Relaxed structures from a DFT study of these cases:
- C on Ga's site with added H near the interface of Al2O3 on cation-terminated In0.5Ga0.5As(001)
- C on Ga's site near the interface of Al2O3 on cation-terminated In0.5Ga0.5As(001)

They can include metastable forms and reference structures, such as a clean host or a free molecule. Learned potentials proposed many of the starting structures, and made any amorphous part.

A periodic cell (Al58As48CGa27H3In28O98, charge +1, net moment 1 μB), relaxed in r2SCAN:
263
Lattice="11.849 0 0 0 11.7451 0 0.4268 0.5867 31.418" pbc="T T T"
In 6.537 5.628 0.018
In 0.471 0.112 0.055
Ga 9.107 3.136 0.1
O 7.89 10.595 0.13
Ga 2.667 3.311 0.242
In 11.439 6.607 0.271
In 6.145 0.062 0.453
Ga 2.923 9.172 0.859
Ga 8.989 9.279 0.852
As 4.395 4.743 1.524
As 7.658 1.815 1.661
As 10.269 4.716 1.666
As 1.691 1.667 1.83
As 1.56 7.471 1.833
As 7.548 7.471 1.751
As 10.561 10.786 1.895
As 4.437 10.635 2.009
In 0.064 3.224 3.12
In 5.939 3.273 3.084
Ga 9.03 0.378 3.227
Ga 3.121 6.09 3.192
Ga 8.899 6.08 3.248
In 6.016 8.97 3.284
In 0.1 9.118 3.32
Ga 3.021 0.352 3.398
As 1.702 4.643 4.64
As 7.645 10.554 4.634
As 4.475 1.803 4.729
As 10.319 1.855 4.723
As 7.539 4.635 4.706
As 4.349 7.604 4.74
As 10.312 7.58 4.686
As 1.703 10.551 4.804
In 6.042 0.249 6.148
In 0.112 6.132 6.125
Ga 8.977 9.095 6.128
In 11.891 0.312 6.155
Ga 3.049 3.224 6.157
Ga 8.942 3.246 6.202
In 5.995 6.15 6.17
Ga 3.046 9.087 6.241
As 1.663 1.764 7.626
As 4.393 4.687 7.639
As 7.597 7.66 7.617
As 10.327 10.549 7.631
As 7.617 1.724 7.656
As 10.339 4.716 7.652
As 1.664 7.607 7.661
As 4.423 10.565 7.673
Ga 2.997 0.279 9.088
Ga 8.982 0.259 9.113
In 6.012 3.221 9.078
In 11.92 3.213 9.117
Ga 3.041 6.143 9.099
Ga 8.992 6.237 9.081
In 6.012 9.086 9.138
In 11.909 9.082 9.115
As 4.364 1.776 10.517
As 7.608 4.757 10.501
As 10.34 1.719 10.607
As 1.656 4.716 10.575
As 4.407 7.583 10.584
As 7.635 10.539 10.614
As 1.622 10.568 10.603
As 10.337 7.655 10.657
In 5.966 0.285 11.945
Ga 8.984 3.301 11.941
Ga 3.034 3.248 11.989
Ga 2.995 9.041 11.984
In 6.04 6.149 12.07
In 11.929 6.14 12.107
In 11.898 0.269 12.159
Ga 8.947 9.094 12.156
As 7.344 2.065 13.24
As 4.436 10.468 13.368
As 1.716 1.8 13.487
As 4.398 4.68 13.494
As 10.367 4.596 13.558
As 7.684 7.522 13.602
As 1.653 7.649 13.568
As 10.31 10.54 13.765
H 8.777 0.695 14.439
Ga 3.113 11.974 14.735
Ga 3.047 6.136 14.94
In 6.145 9.194 14.887
In 11.903 3.083 15.079
In 5.932 3.261 15.075
Ga 9.062 6.019 15.096
C 9.297 11.715 15.081
In 11.845 8.927 15.176
As 1.683 10.662 16.216
As 7.817 10.857 16.173
As 4.524 1.435 16.337
As 4.577 7.592 16.347
As 10.324 1.22 16.355
As 1.756 4.642 16.457
As 7.694 4.496 16.572
As 10.415 7.357 16.749
Ga 2.969 9.026 17.432
Ga 8.847 9.108 17.498
Ga 3.071 2.874 17.634
In 6.457 6.446 17.79
Ga 8.906 2.602 17.861
In 0.498 0.379 18.051
O 1.569 7.983 18.136
In 6.061 0.46 18.328
In 0.585 6.142 18.313
O 7.367 8.233 18.305
O 1.595 2.104 18.567
H 9.982 3.333 18.714
O 7.859 1.446 18.926
O 4.344 3.33 18.926
O 2.834 10.012 19.091
O 8.778 10.173 19.111
O 3.368 6.017 19.5
O 4.295 0.721 19.603
Al 1.373 8.95 19.584
O 5.762 10.318 19.603
Al 7.245 9.324 19.72
O 0.752 4.609 19.776
Al 4.592 4.841 19.769
O 6.078 5.848 19.771
O 11.526 9.336 19.804
O 11.687 11.767 19.97
Al 1.165 2.935 20.072
Al 10.22 10.648 20.13
Al 4.046 10.802 20.142
O 11.859 6.969 20.466
Al 4.385 2.255 20.59
Al 8.043 1.47 20.753
O 11.484 2.5 20.821
O 6.297 2.198 20.87
O 2.308 8.319 20.944
Al 3.13 6.808 20.996
O 9.601 0.488 21.115
O 2.623 2.928 21.08
O 7.221 8.227 21.148
Al 0.496 5.512 21.256
Al 6.231 6.723 21.348
Al 11.044 8.339 21.325
O 4.781 4.025 21.356
O 9.631 9.535 21.397
O 8.599 3.104 21.46
Al 11.448 0.856 21.658
O 3.234 10.617 21.796
Al 10.322 3.289 21.942
Al 6.733 3.688 21.888
O 7.367 11.92 21.911
O 2.161 5.658 21.993
O 4.587 6.93 21.974
O 4.332 1.199 22.176
O 10.99 4.911 22.227
O 6.961 5.437 22.332
O 1.282 0.921 22.389
Al 3.094 4.076 22.438
O 9.928 7.386 22.447
Al 8.527 8.553 22.472
O 0.374 9.058 22.506
Al 2.193 9.246 22.463
Al 6.012 1.078 22.615
Al 9.004 11.492 22.811
Al 2.902 12.095 22.83
O 10.886 11.436 23.032
O 11.037 2.303 23.238
O 6.557 2.69 23.337
Al 10.307 6.033 23.486
O 1.631 3.743 23.601
O 2.913 8.096 23.629
O 4.194 4.743 23.687
O 8.575 9.957 23.652
Al 1.081 2.053 23.799
Al 3.833 6.552 23.804
O 7.627 7.68 23.796
Al 11.838 10.22 23.812
O 8.857 1.171 23.943
Al 7.302 5.979 24.026
O 1.829 10.334 24.056
O 8.978 5.164 24.22
O 6.196 0.457 24.373
O 2.827 1.287 24.36
O 11.785 6.358 24.43
Al 7.352 1.78 24.602
Al 1.211 5.102 24.729
O 5.31 6.8 24.728
Al 10.338 1.669 24.897
Al 8.195 8.928 25.08
Al 2.434 8.979 25.093
O 12.117 1.442 25.232
Al 5.067 4.648 25.24
O 6.829 4.776 25.233
O 2.662 5.932 25.245
O 11.046 9.544 25.227
O 6.377 9.533 25.377
O 9.491 7.547 25.532
Al 8.564 4.135 25.703
Al 11.432 7.763 25.698
O 10.264 3.351 25.771
Al 6.1 11.213 25.85
Al 3.721 1.456 25.888
Al 5.42 8.149 25.89
O 4.658 3.019 25.961
O 7.854 2.516 26.069
O 1.272 8.309 26.204
O 3.755 8.749 26.214
O 1.061 4.296 26.307
O 9.769 12.232 26.263
O 4.594 11.79 26.535
O 8.612 9.686 26.68
Al 10.306 10.496 26.693
Al 0.763 1.04 26.843
O 4.56 5.352 26.903
Al 2.646 5.098 27.022
Al 9.396 6.645 27.047
O 11.161 6.565 27.045
O 2.417 1.483 27.123
Al 11.441 3.658 27.087
O 6.593 7.463 27.078
O 12.117 11.165 27.058
O 8.751 5.031 27.248
O 6.968 12.04 27.199
Al 8.481 1.263 27.363
Al 2.622 8.09 27.597
Al 4.886 3.653 27.735
O 11.57 2.062 27.867
O 1.938 6.446 27.978
Al 7.646 8.829 28.026
Al 5.622 6.323 28.128
O 3.132 3.802 28.209
O 10.834 9.444 28.208
Al 12.127 6.201 28.446
O 4.185 7.551 28.408
O 6.067 9.704 28.43
Al 5.434 12.088 28.352
O 4.937 2.078 28.464
O 8.839 2.653 28.537
O 6.297 4.603 28.472
O 8.88 7.456 28.458
Al 12.223 10.41 28.62
Al 8.042 4.208 28.718
O 11.767 4.49 28.683
O 1.972 9.516 28.688
Al 3.104 1.946 28.758
O 9.25 12.035 28.811
O 3.728 11.893 29.145
Al 10.56 1.416 29.222
Al 5.208 8.56 29.429
Al 10.002 8.467 29.458
O 8.444 9.49 29.517
O 6.203 7.108 29.745
O 11.446 7.177 29.678
O 11.758 11.77 29.717
Al 3.035 10.466 29.762
Al 8.09 11.149 29.787
O 6.533 12.016 29.831
O 1.739 2.129 29.919
Al 0.651 3.533 30.019
O 8.343 4.743 30.434
O 10.903 2.675 30.571
O 4.192 9.375 30.587
H 4.143 3.258 30.695
O 1.496 4.65 31.07
O 10.466 8.81 31.18
O 2.145 10.774 31.248

A periodic cell (Al58As48CGa27H3In28O98, charge +1, net moment 1 μB), relaxed in r2SCAN:
263
Lattice="11.849 0 0 0 11.7451 0 0.4268 0.5867 31.418" pbc="T T T"
In 6.533 5.625 0.012
In 0.476 0.113 0.052
Ga 9.106 3.133 0.098
O 7.882 10.587 0.135
Ga 2.666 3.307 0.238
In 11.44 6.597 0.267
In 6.138 0.052 0.458
Ga 8.981 9.27 0.849
Ga 2.92 9.161 0.854
As 4.394 4.735 1.521
As 7.66 1.802 1.657
As 10.27 4.707 1.665
As 7.542 7.459 1.748
As 1.692 1.66 1.828
As 1.558 7.458 1.829
As 10.557 10.775 1.886
As 4.433 10.618 2.013
In 0.062 3.212 3.117
In 5.936 3.254 3.068
Ga 9.025 0.357 3.223
Ga 3.116 6.074 3.189
Ga 8.894 6.066 3.239
In 6.006 8.946 3.283
In 0.091 9.107 3.307
Ga 3.013 0.335 3.393
As 1.703 4.625 4.642
As 7.637 10.529 4.631
As 4.473 1.785 4.717
As 10.323 1.829 4.714
As 7.535 4.614 4.689
As 4.343 7.581 4.744
As 10.308 7.565 4.675
As 1.695 10.531 4.796
In 6.016 0.212 6.137
In 0.11 6.125 6.112
Ga 8.967 9.066 6.122
In 11.895 0.293 6.155
Ga 3.058 3.202 6.154
Ga 8.939 3.221 6.173
In 5.983 6.108 6.159
Ga 3.028 9.064 6.235
As 1.695 1.724 7.624
As 7.596 1.707 7.619
As 10.34 4.68 7.618
As 7.586 7.611 7.602
As 10.322 10.525 7.616
As 4.396 4.654 7.655
As 1.659 7.583 7.665
As 4.394 10.54 7.675
Ga 8.987 6.178 9.046
Ga 2.997 0.246 9.139
Ga 8.941 0.234 9.058
In 0.124 3.221 9.065
In 5.993 3.151 9.085
Ga 3.036 6.115 9.106
In 5.97 9.025 9.101
In 11.901 9.067 9.11
As 10.373 1.697 10.519
As 7.584 4.708 10.516
As 7.605 10.49 10.531
As 4.389 1.725 10.59
As 1.677 4.682 10.597
As 4.387 7.548 10.599
As 10.341 7.569 10.599
As 1.572 10.556 10.64
Ga 9.285 3.493 11.75
Ga 3.022 3.195 12.041
Ga 2.938 8.997 11.997
Ga 8.914 9.004 12.017
In 5.942 11.883 11.96
In 6.012 6.113 12.101
In 11.949 6.13 12.111
In 11.84 0.292 12.2
H 8.604 1.881 12.869
As 4.359 10.409 13.393
As 4.46 4.566 13.537
As 1.648 1.818 13.554
As 10.405 4.595 13.61
As 1.61 7.649 13.608
As 7.632 7.551 13.56
As 10.049 10.551 13.611
As 7.564 1.208 13.796
C 8.56 11.457 14.516
Ga 3.043 11.945 14.751
In 6.014 9.1 14.937
Ga 3.062 6.096 14.95
Ga 9.016 6.079 15.043
In 6.016 3.16 15.189
In 11.737 9.053 15.156
In 11.893 3.101 15.274
As 7.676 10.792 16.112
As 1.58 10.731 16.264
As 4.492 1.392 16.37
As 4.501 7.54 16.396
As 10.299 1.401 16.475
As 1.793 4.678 16.497
As 7.755 4.542 16.565
As 10.409 7.371 16.705
Ga 2.915 9.067 17.394
Ga 8.851 9.115 17.454
Ga 3.098 2.897 17.665
In 6.466 6.459 17.778
Ga 9.039 2.742 18.042
In 0.359 0.593 18.059
O 1.543 8.025 18.141
O 7.365 8.255 18.282
In 6.084 0.52 18.367
In 0.617 6.171 18.354
O 1.675 2.133 18.636
O 4.385 3.353 18.939
O 7.889 1.484 18.95
H 9.618 3.725 19.09
O 2.865 10.031 19.072
O 8.793 10.193 19.056
O 3.358 6.026 19.514
O 4.316 0.751 19.627
Al 1.383 9.022 19.574
O 5.789 10.353 19.601
Al 7.263 9.344 19.702
O 0.767 4.624 19.806
Al 4.601 4.868 19.782
O 6.081 5.88 19.765
O 11.522 9.339 19.799
O 11.719 11.756 19.999
Al 1.193 2.96 20.113
Al 10.23 10.66 20.112
Al 4.063 10.825 20.135
O 11.84 6.966 20.469
Al 4.401 2.282 20.614
Al 8.049 1.489 20.773
O 11.494 2.508 20.825
O 6.305 2.219 20.895
O 2.297 8.345 20.933
Al 3.124 6.835 21.002
O 9.607 0.502 21.113
O 2.647 2.953 21.116
O 7.226 8.248 21.136
Al 0.494 5.529 21.28
Al 6.236 6.746 21.345
Al 11.043 8.353 21.314
O 4.797 4.056 21.37
O 9.618 9.548 21.369
O 8.6 3.11 21.515
Al 11.461 0.856 21.652
O 3.238 10.636 21.789
Al 6.747 3.709 21.912
O 7.374 11.941 21.929
Al 10.33 3.3 21.953
O 2.163 5.688 22.014
O 4.589 6.951 21.971
O 4.341 1.218 22.195
O 10.99 4.923 22.247
O 6.963 5.465 22.34
O 1.29 0.941 22.395
O 9.931 7.409 22.45
Al 3.104 4.105 22.455
Al 8.529 8.574 22.464
O 0.371 9.075 22.501
Al 2.192 9.267 22.458
Al 6.018 1.098 22.631
Al 9.013 11.514 22.813
Al 2.909 12.112 22.831
O 10.892 11.453 23.035
O 11.049 2.323 23.251
O 6.552 2.712 23.362
Al 10.3 6.057 23.493
O 1.64 3.762 23.613
O 2.917 8.114 23.622
O 8.591 9.975 23.648
O 4.204 4.764 23.701
Al 1.084 2.071 23.804
Al 3.844 6.574 23.809
O 7.635 7.707 23.795
Al 11.839 10.232 23.81
O 8.866 1.187 23.954
Al 7.283 6.013 24.039
O 1.829 10.347 24.053
O 8.971 5.195 24.234
O 6.203 0.475 24.388
O 2.83 1.292 24.37
O 11.786 6.379 24.432
Al 7.361 1.796 24.613
Al 1.214 5.126 24.731
O 5.332 6.832 24.715
Al 10.347 1.688 24.903
Al 8.209 8.949 25.076
Al 2.438 8.994 25.088
O 12.125 1.463 25.242
Al 5.075 4.631 25.244
O 6.829 4.793 25.241
O 2.666 5.957 25.248
O 11.053 9.561 25.23
O 6.39 9.553 25.382
O 9.498 7.567 25.535
Al 8.566 4.155 25.703
Al 11.437 7.78 25.698
O 10.268 3.369 25.777
Al 3.724 1.457 25.894
Al 5.431 8.171 25.888
Al 6.111 11.229 25.86
O 4.665 3.016 25.97
O 7.858 2.534 26.08
O 1.279 8.325 26.204
O 3.762 8.765 26.208
O 9.777 0.505 26.273
O 1.067 4.316 26.31
O 4.602 11.797 26.549
O 8.621 9.703 26.682
Al 10.314 10.511 26.694
Al 0.769 1.052 26.848
O 4.566 5.357 26.896
Al 2.653 5.112 27.021
O 11.167 6.578 27.044
Al 9.402 6.658 27.044
O 2.425 1.491 27.133
Al 11.448 3.671 27.087
O 6.601 7.476 27.075
O 12.123 11.177 27.06
O 6.975 12.056 27.211
O 8.754 5.046 27.252
Al 8.488 1.278 27.369
Al 2.629 8.102 27.59
Al 4.89 3.661 27.741
O 11.579 2.077 27.874
O 1.946 6.459 27.979
Al 7.655 8.841 28.023
Al 5.629 6.333 28.119
O 3.136 3.816 28.212
O 10.842 9.454 28.209
Al 12.135 6.212 28.441
O 4.194 7.561 28.398
O 6.077 9.713 28.434
Al 5.437 12.101 28.358
O 4.942 2.091 28.477
O 8.848 2.666 28.544
O 6.301 4.613 28.472
O 8.886 7.466 28.457
Al 12.232 10.418 28.618
Al 8.047 4.219 28.717
O 11.771 4.502 28.685
O 1.981 9.527 28.685
Al 3.109 1.957 28.765
O 9.253 12.048 28.822
Al 10.566 1.425 29.223
O 3.733 11.904 29.157
Al 5.214 8.565 29.426
Al 10.009 8.474 29.456
O 8.454 9.5 29.516
O 6.205 7.112 29.743
O 11.456 7.187 29.675
O 11.765 11.778 29.716
Al 3.041 10.472 29.763
Al 8.091 11.156 29.789
O 6.534 12.022 29.837
O 1.744 2.14 29.925
Al 0.652 3.541 30.018
O 8.343 4.746 30.437
O 10.908 2.681 30.574
O 4.196 9.376 30.585
H 4.146 3.256 30.696
O 1.496 4.654 31.077
O 10.462 8.799 31.185
O 2.146 10.771 31.249

A periodic cell (Al58As48CGa27H3In28O98, charge +1, net moment 1 μB), relaxed in r2SCAN:
263
Lattice="11.849 0 0 0 11.7451 0 0.4268 0.5867 31.418" pbc="T T T"
In 6.53 5.628 0.025
In 0.465 0.119 0.06
Ga 9.1 3.139 0.109
O 7.89 10.599 0.137
Ga 2.665 3.311 0.246
In 11.441 6.594 0.276
In 6.14 0.055 0.467
Ga 2.907 9.166 0.857
Ga 8.982 9.271 0.855
As 4.396 4.724 1.524
As 7.662 1.8 1.667
As 10.27 4.703 1.671
As 1.693 1.657 1.829
As 1.559 7.455 1.832
As 7.546 7.457 1.753
As 10.56 10.768 1.894
As 4.432 10.611 2.011
In 0.057 3.198 3.126
In 5.933 3.246 3.086
Ga 9.028 0.345 3.234
Ga 3.113 6.062 3.193
Ga 8.891 6.055 3.25
In 6.003 8.94 3.289
In 0.087 9.092 3.321
Ga 3.013 0.325 3.398
As 1.704 4.605 4.641
As 7.646 10.506 4.636
As 4.473 1.767 4.726
As 10.323 1.815 4.723
As 7.537 4.598 4.702
As 10.31 7.54 4.685
As 4.347 7.562 4.743
As 1.697 10.517 4.8
In 6.035 0.199 6.14
In 0.103 6.083 6.123
Ga 8.963 9.027 6.14
In 11.892 0.273 6.165
Ga 3.048 3.178 6.163
Ga 8.938 3.196 6.195
In 5.984 6.095 6.173
Ga 3.032 9.041 6.234
As 1.675 1.712 7.637
As 7.611 1.673 7.642
As 10.339 4.649 7.645
As 7.598 7.563 7.635
As 10.316 10.497 7.616
As 4.399 4.625 7.653
As 1.663 7.546 7.655
As 4.418 10.509 7.656
Ga 3.018 0.224 9.097
Ga 8.959 0.192 9.099
In 6.02 3.155 9.093
In 11.92 3.159 9.115
Ga 3.036 6.078 9.099
Ga 8.977 6.106 9.115
In 5.985 9.003 9.106
In 11.892 9.019 9.089
As 4.41 1.691 10.548
As 10.339 1.645 10.576
As 7.638 4.59 10.594
As 1.658 4.651 10.586
As 4.41 7.504 10.585
As 10.31 7.589 10.622
As 1.629 10.485 10.568
As 7.586 10.464 10.568
Ga 3.068 3.183 11.977
Ga 2.976 8.963 11.966
In 5.985 11.943 12.001
Ga 8.976 3.068 12.069
In 6.056 6.066 12.056
In 11.921 6.118 12.07
Ga 8.913 9.035 12.095
In 11.855 11.89 12.095
As 1.741 1.651 13.398
As 4.385 10.391 13.374
As 4.469 4.569 13.5
As 10.372 4.572 13.53
As 7.642 1.51 13.568
As 7.643 7.49 13.604
As 1.625 7.62 13.572
As 10.097 10.604 13.662
C 8.838 11.911 14.747
Ga 3.067 11.869 14.783
In 12.039 3.071 14.904
Ga 3.138 6.134 14.871
In 6.06 9.13 14.913
In 6.038 3.074 15.008
In 11.669 8.956 15.024
Ga 9.011 5.962 15.075
H 9.269 2.643 15.17
As 9.933 1.501 15.906
As 7.682 10.888 16.112
As 1.478 10.65 16.223
As 4.516 1.361 16.334
As 1.91 4.51 16.323
As 4.472 7.619 16.422
As 7.626 4.493 16.598
As 10.361 7.358 16.687
Ga 2.791 9.037 17.495
Ga 8.834 9.181 17.476
Ga 3.16 2.828 17.655
In 6.429 6.504 17.776
Ga 8.868 2.643 17.912
In 0.571 5.958 17.95
O 1.486 7.865 18.208
In 6.08 0.424 18.293
O 7.369 8.285 18.301
O 1.69 2.091 18.629
In 1.302 11.76 18.583
H 10.011 3.287 18.743
O 7.855 1.449 18.941
O 4.41 3.355 18.931
O 2.856 10.229 19.012
O 8.773 10.228 19.111
O 3.44 6.053 19.499
O 4.303 0.764 19.623
O 5.774 10.337 19.646
O 0.728 4.725 19.706
Al 7.258 9.359 19.727
Al 4.65 4.871 19.767
O 6.134 5.882 19.779
Al 0.973 8.416 19.761
O 11.344 9.328 19.821
Al 1.18 3.032 20.045
Al 10.2 10.742 20.145
O 11.773 11.75 20.1
Al 4.091 10.838 20.165
Al 4.415 2.3 20.601
O 11.897 7.139 20.647
Al 8.055 1.513 20.762
O 11.522 2.575 20.814
O 6.317 2.234 20.896
O 2.353 8.384 20.877
Al 3.189 6.86 20.981
O 9.638 0.574 21.098
O 2.634 3.016 21.064
Al 0.514 5.582 21.233
O 7.231 8.274 21.165
O 4.814 4.071 21.363
Al 6.257 6.757 21.351
O 8.612 3.161 21.453
Al 10.923 8.483 21.462
O 9.551 9.716 21.501
Al 11.477 0.933 21.701
O 3.263 10.666 21.802
Al 10.337 3.353 21.924
Al 6.755 3.734 21.903
O 7.393 11.954 21.912
O 2.181 5.714 21.953
O 4.619 6.99 21.983
O 4.345 1.253 22.191
O 10.979 4.999 22.184
O 1.317 0.986 22.41
Al 3.108 4.138 22.43
O 6.98 5.485 22.352
Al 2.202 9.305 22.421
O 9.859 7.481 22.49
Al 8.444 8.645 22.536
O 0.374 9.17 22.5
Al 6.033 1.124 22.615
Al 9.025 11.503 22.806
Al 2.926 12.139 22.858
O 10.899 11.514 23.076
O 11.057 2.363 23.219
O 6.578 2.734 23.349
Al 10.298 6.094 23.481
O 1.638 3.813 23.592
O 2.899 8.14 23.596
O 4.199 4.797 23.687
O 8.541 10.022 23.726
Al 1.117 2.118 23.815
Al 3.837 6.605 23.814
O 7.594 7.736 23.842
Al 11.874 10.313 23.848
O 8.872 1.213 23.924
Al 7.297 6.028 24.048
O 1.862 10.398 24.053
O 8.983 5.218 24.225
O 6.208 0.494 24.372
O 2.845 1.349 24.377
O 11.783 6.417 24.412
Al 7.373 1.81 24.603
Al 1.21 5.162 24.729
O 5.308 6.841 24.745
Al 10.35 1.7 24.88
Al 2.442 9.019 25.075
Al 8.185 8.971 25.133
O 12.131 1.485 25.226
Al 5.074 4.685 25.243
O 6.835 4.815 25.244
O 2.663 5.991 25.24
O 11.056 9.593 25.226
O 6.375 9.574 25.413
O 9.495 7.595 25.547
Al 8.575 4.169 25.702
Al 11.433 7.815 25.702
O 10.277 3.387 25.756
Al 3.732 1.499 25.907
Al 5.424 8.186 25.916
Al 6.104 11.259 25.854
O 4.667 3.059 25.963
O 7.866 2.55 26.069
O 1.279 8.353 26.187
O 3.757 8.791 26.199
O 9.775 0.522 26.253
O 1.068 4.339 26.299
O 4.598 11.828 26.541
O 8.622 9.724 26.716
Al 10.31 10.536 26.705
Al 0.769 1.078 26.844
O 4.563 5.387 26.903
Al 2.655 5.135 27.024
O 11.175 6.597 27.037
O 2.422 1.519 27.133
Al 11.447 3.693 27.081
Al 9.408 6.675 27.054
O 6.616 7.489 27.081
O 12.12 11.203 27.055
O 6.972 12.08 27.202
O 8.769 5.057 27.251
Al 8.49 1.292 27.36
Al 2.63 8.132 27.584
Al 4.892 3.688 27.737
O 11.569 2.096 27.859
O 1.948 6.488 27.97
Al 5.637 6.35 28.126
Al 7.662 8.852 28.053
O 3.138 3.839 28.21
O 10.854 9.466 28.207
Al 12.14 6.231 28.441
O 4.203 7.591 28.381
Al 5.445 12.128 28.364
O 4.941 2.113 28.463
O 8.854 2.676 28.534
O 6.309 4.63 28.462
O 8.896 7.476 28.471
O 6.089 9.723 28.454
Al 12.236 10.442 28.616
Al 8.054 4.23 28.719
O 11.779 4.519 28.678
O 1.987 9.555 28.673
Al 3.108 1.98 28.771
O 9.258 12.056 28.804
Al 10.561 1.447 29.217
O 3.741 11.925 29.157
Al 5.214 8.579 29.436
Al 10.025 8.488 29.466
O 8.471 9.514 29.531
O 6.199 7.12 29.749
O 11.465 7.201 29.677
O 11.761 11.798 29.71
Al 3.045 10.493 29.763
Al 8.101 11.172 29.793
O 6.548 12.048 29.834
O 1.734 2.153 29.916
Al 0.649 3.555 30.022
O 8.341 4.75 30.438
O 10.903 2.697 30.567
O 4.188 9.387 30.584
H 4.128 3.251 30.687
O 1.499 4.667 31.075
O 10.472 8.806 31.193
O 2.14 10.781 31.243
